ZrNiCuSi$_{2}$ (#119), (100)-oriented surface, 7.4 Å thick film by HSE (remark: doubtful: it includes the strain energy of another functional's geometry) -> surface formation energy 2.3 J m⁻²
Ti$_{3}$Ir$_{2}$CuGaAl$_{2}$ (#38) by GGA-PBEsol -> Debye temperature from elastic constants 433.1 K
Sr$_{3}$CaZr$_{4}$O$_{12}$ (#111) by r2SCAN0 (remark: doubtful: it includes the strain energy of another functional's geometry) -> mixing enthalpy with respect to I4/mcm SrZrO$_{3}$ and I4/mcm CaZrO$_{3}$ 2.825 meV/atom
RuOsTe$_{4}$ (#10) by r2SCAN+SOC (remark: doubtful: it includes the strain energy of another functional's geometry) -> formation energy per atom -0.3 eV per atom
AgPd5Cd2 (I4/mmm) by SevenNet-l3i5 (machine-learned potential) -> cell volume per atom 17 A^3/atom
tetragonal antiperovskite Li$_{2}$HOCl, neutral H-site vacancy, 40 atoms per supercell by vdW-DF2 -> calculated largest spacing between adjacent energy levels near the Fermi level 4.379 eV, calculated ε(lowest unoccupied) − ε(highest occupied) 1.127 eV
ScPd$_{5}$S (#123), neutral S self-interstitial, 28 atoms per supercell by r²SCAN -> density of states within about 0.4 eV of the Fermi energy 0.404 states/eV per atom
Ti$_{3}$Rh$_{2}$NiGaAl$_{2}$ (#38) by PET-OMat-S (machine-learned potential) -> bulk modulus B$_{0}$ 147 GPa
Sc4PdAu2Ga (R-3m) by r2SCAN+SOC -> density of states within about 0.4 eV of the Fermi energy 0.631 states/eV per atom
Ba8RhAu4 (R-3m), Pt substituting for Au (site 1 of 2), 1 in 8 by r²SCAN -> density of states within about 0.4 eV of the Fermi energy 0.708 states/eV per atom
RhSbS$_{3}$ (#11), 2D form, 3-layer-thick film by HSE06+D3(BJ) -> electron affinity (EA) 4.5 eV
RhIrB2O6 (R-3), Pt substituting for Ir, 1 in 4 by PBEsol+SOC -> M$_{tot}$ per cell 0.979 μB, largest atomic spin magnetic moment 0.418 μB, maximum absolute local orbital moment 0.087 μB
Hf$_{4}$C$_{2}$SbAs (#187), Hf-site Zr (site 1 of 2), site fraction 1/16 by HSE -> density of states within about 0.4 eV of the Fermi energy 0.369 states/eV per atom
Cr3C2 (Cmcm), Ti substituting for Cr (site 2 of 2), 1 in 18 by GGA-PBEsol -> energy of substitution -1.1 eV
BeAg₂GeSe₄ (I4̄, tetragonal), Cl-on-Se substitution (ClSe), 1 out of 16 by HSE -> energy of substitution 0.1 eV
MnPdAl$_{2}$ (#123) by PET-OMat-S (machine-learned potential) -> Voigt–Reuss–Hill shear modulus 57.67 GPa, aggregate Young's modulus Y (VRH) 152.5 GPa, second-order elastic constant C$_{11}$ 237.2 GPa, second-order elastic constant C$_{12}$ 70.48 GPa, second-order elastic constant C$_{13}$ 130.3 GPa, second-order elastic constant C$_{33}$ 156.9 GPa